{"compound": "SrMnIn3", "space_group": "Pm-3m", "method": "r2SCAN+rVV10", "net magnetization [μB/atom]": 0.00}
{"compound": "SrFe2Se4", "space_group": "I4/m", "system": "(001) plane strained biaxially by +2.4%", "method": "r2SCAN", "net magnetization [μB/atom]": 0.86}
{"compound": "Hf4Mn", "space_group": "Ibam", "method": "LDA", "remark": "doubtful: the smearing may have much effect on the result", "net magnetization [μB/atom]": 0.00}
{"compound": "PtRe2Se2Te4", "space_group": "P-6m2", "method": "r2SCAN+rVV10", "net magnetization [μB/atom]": 0.20}
{"compound": "Sc2FeVO6", "space_group": "R3", "system": "(0001) plane strained biaxially by -1.6%", "method": "r2SCAN", "net magnetization [μB/atom]": 0.67}
{"compound": "SrMnZnSb", "space_group": "P4/nmm", "method": "PBEsol", "remark": "not the ground state", "net magnetization [μB/atom]": 0.52}
{"compound": "Co3AgRu3", "space_group": "I4mm", "method": "PBEsol", "remark": "doubtful", "net magnetization [μB/atom]": 0.57}
{"compound": "Co2PtNi3", "space_group": "P3m1", "system": "(0001) plane strained biaxially by -3.6%", "method": "r2SCAN", "net magnetization [μB/atom]": 1.01}
{"compound": "CsNiBr3", "space_group": "P63/mmc", "method": "r2SCAN", "net magnetization [μB/atom]": 0.40}
{"compound": "IrCo3Ni2", "space_group": "Amm2", "method": "HSE12s", "remark": "doubtful: the cell isn't fully relaxed", "net magnetization [μB/atom]": 1.56}
{"compound": "manganese aluminum boride MAB phase", "system": "(001) plane strained biaxially by +2.4%", "method": "r2SCAN+rVV10", "net magnetization [μB/atom]": 0.22}
{"compound": "Ni2ZrSnO6", "space_group": "R3", "system": "ferromagnetic (0001) planes stacked antiferromagnetically", "method": "SCAN", "net magnetization [μB/atom]": 0.00}
{"compound": "Co2Pt", "space_group": "P-3m1", "method": "WC", "net magnetization [μB/atom]": 1.23}
{"compound": "fcc nickel", "system": "+1.5% uniaxial deformation along [111]", "expt.": "unstrained Ni (Fm-3m): saturation moment per atom = 0.62 μB (ground state)", "method": "BLYP", "net magnetization [μB/atom]": 0.59}
{"compound": "Fe6AlGe", "space_group": "P-6m2", "system": "ferromagnetic", "method": "r2SCAN", "net magnetization [μB/atom]": 1.89}
{"compound": "MnCo2Pd8", "space_group": "C2/m", "method": "r2SCAN", "net magnetization [μB/atom]": 0.99}